Simulation summary

BaMg6Au4 in P-6m2 / PET-OMAD-S (machine-learned potential) / elastic constant C44: 30.19 GPa / highest zone-centre vibration of the computed cell: 264.6 cm⁻¹ / Poisson's ratio (Hill average): 0.324 / longitudinal speed of sound in a polycrystal: 3.465 km/s / transverse speed of sound in a polycrystal: 1.768 km/s / elastic Debye temperature: 212.9 K
Mn2VS4 in C2/m, (001) surface, 15.6 Å film / HSE06 / net moment: 1.29 μB/atom